TiVSTe₃ in P3m1, in the TiTaSTe₃ lattice by r²SCAN+rVV10 => DOS near EF (about ±0.2 eV) 0.579 states/eV per atom, degree of spin polarisation around EF 52.17 %, highest spin magnetic moment among all atomic sites 1.726 Bohr magnetons
Pt₅Zn₃ in Cmmm, +1% [001] uniaxial strain by DFT-PBEsol => DOS near EF (about ±0.2 eV) 0.534 states/eV per atom, E(ε) − E(0) 0.523 meV per atom, uniaxial stress (tension positive) 1.404 GPa
Hf5TaVC3 in P3m1, at 4.5 GPa by WC => DOS near EF (about ±0.2 eV) 0.617 states/eV per atom, degree of spin polarisation around EF 3.30 %, highest spin magnetic moment among all atomic sites 0.938 Bohr magnetons
Cu2Sb-type MnAlGe, (001) biaxial strain, ε = -1.5% by DFT-PBEsol => DOS near EF (about ±0.2 eV) 0.534 states/eV per atom, degree of spin polarisation around EF -34.42 %, highest spin magnetic moment among all atomic sites 1.862 Bohr magnetons, E(ε) − E(0) 5.528 meV per atom, average in-plane normal stress (+ tensile, − compressive) -4.250 GPa; vs experimental value: unstrained MnAlGe (Cu2Sb type, P4/nmm): ordered moment = 1.7 μB (for Mn, M(I) site)
Pd2In3 in P-3m1, -3% biaxial strain in the (10-10) plane, other dimensions held by DFT-r2SCAN => DOS near EF (about ±0.2 eV) 0.256 states/eV per atom, average in-plane normal stress (+ tensile, − compressive) -8.996 GPa
MgAuSb in P63mc by DFT-HSE06 => DOS near EF (about ±0.2 eV) 0.160 states/eV per atom
Mg₆MnAs₂ in P-62m, +1.5% strain along the [0001] axis, no transverse cell relaxation by TM => DOS near EF (about ±0.2 eV) 0.524 states/eV per atom, degree of spin polarisation around EF -57.26 %, highest spin magnetic moment among all atomic sites 3.646 Bohr magnetons, E(ε) − E(0) 1.071 meV per atom, uniaxial stress (tension positive) 1.095 GPa
AgInSn in C2/m by DFT-r2SCAN => DOS near EF (about ±0.2 eV) 0.425 states/eV per atom
SmHfSi in I4/mmm by DFT-PBEsol => DOS near EF (about ±0.2 eV) 3.714 states/eV per atom, degree of spin polarisation around EF 81.66 %, highest spin magnetic moment among all atomic sites 5.506 Bohr magnetons
IrPt₅Cu₄ in P4/mmm by DFT-HSE06 => DOS near EF (about ±0.2 eV) 0.569 states/eV per atom
La₂CrIr₃P₄ in P-4m2 by DFT-r2SCAN => DOS near EF (about ±0.2 eV) 0.344 states/eV per atom, degree of spin polarisation around EF 6.93 %, highest spin magnetic moment among all atomic sites 3.158 Bohr magnetons
Ta3Nb2Rh in P4/mmm by DFT (LDA) => DOS near EF (about ±0.2 eV) 0.828 states/eV per atom